NaLi2NbO4 [I-42m] / DFT (r2SCAN) / E_f: -2.52 eV atom⁻¹
rhombohedral Li2MnNi4Ga3 [R-3m] / DFT (r2SCAN) / E_f: -0.29 eV atom⁻¹
rhombohedral AgCd2ScTe4 [R3m] / DFT (r2SCAN) / E_f: -0.71 eV atom⁻¹
tetragonal LuAsTe [P4/nmm] / DFT (PBE) / E_f: -1.03 eV atom⁻¹
cubic YAu3 [Pm-3m] / DFT (PBE) / E_f: -0.56 eV atom⁻¹
orthorhombic Pb2BrCl3 [Pmn2_1] / r2SCAN+rVV10 / E_f: -1.37 eV atom⁻¹
CsCuZrTe3 [P21/m] / r2SCAN+rVV10 / E_f: -0.97 eV atom⁻¹
rhombohedral TlGeTe3 [R-3] / r2SCAN+rVV10 / E_f: -0.08 eV atom⁻¹
spinel Mg2VO4 / DFT (r2SCAN) / E_f: -2.81 eV atom⁻¹
orthorhombic La2InGa2 [Pbam] / DFT (r2SCAN) / E_f: -0.73 eV atom⁻¹
monoclinic RbCuCoF6 [C2/c] / DFT (r2SCAN) / E_f: -2.31 eV atom⁻¹
triclinic EuB2OF6 [P1] / r2SCAN+rVV10 / E_f: -3.37 eV atom⁻¹
gamma-Ag3SI / DFT (PBE) / E_f: -0.09 eV atom⁻¹
Ruddlesden–Popper SrGd2Fe2O7 [P4_2/mnm] / hybrid DFT (HSE06) / E_f: -2.74 eV atom⁻¹
tetragonal NaHgSb [P4/nmm] / DFT (r2SCAN) / E_f: -0.27 eV atom⁻¹
trigonal HgW2Se4 [P-3m1] / r2SCAN+rVV10 / E_f: -0.51 eV atom⁻¹
rhombohedral NiFe2OsO6 [R3] / DFT (r2SCAN) / E_f: -1.33 eV atom⁻¹
orthorhombic Ra2IBr3 [Pmn2_1] / r2SCAN+rVV10 / E_f: -2.41 eV atom⁻¹
triclinic Si3H3OBr7·2H2O [P1] / r2SCAN+D4 / E_f: -0.89 eV atom⁻¹
monoclinic KNi(SeH)Se [P2_1/m] / DFT (r2SCAN) / E_f: -0.56 eV atom⁻¹
La2YSe3Cl3 [P-62m] / DFT (PBE) / E_f: -2.15 eV atom⁻¹
Fe8Si3O16 [Pm] / hybrid DFT (HSE06) / E_f: -2.05 eV atom⁻¹
triclinic K2S2O7 [P1] / DFT (PBE) / E_f: -1.65 eV atom⁻¹ [lab value: K2S2O7 (C2/c): formation enthalpy = -1986.6 kJ/mol (298 K)]
hexagonal LiLuPb [P6_3mc] / DFT (r2SCAN) / E_f: -0.56 eV atom⁻¹